Calculated properties

r2SCAN run on Ca4MnNb3N8 [R-3m] finished: magnetisation = 0.27 T, spin polarisation at Fermi level = 43 %
r²SCAN+rVV10 run on C8H4N2 [P21/c] finished: energy above hull = 314 meV/atom, cohesive energy = 5.59 eV/atom, density = 1.40 g/cm³